r2SCAN run on AlSb (F-43m) with C on 3.12% of the Al sites (5.4×10²⁰ cm⁻³), periodic array of neutral dopants, at the undoped r2SCAN+rVV10 lattice, no spin-orbit coupling (remark: not checked against measurements) finished: energy separation of the L valley from the lowest conduction band minimum in the undoped crystal = 0.229 eV, doping-induced shift of the L valley relative to the conduction band edge = 0.016 eV, Γ-valley energy relative to the conduction band minimum in the undoped host = 0.626 eV, Gamma-valley energy shift with respect to the CB edge due to doping = -0.033 eV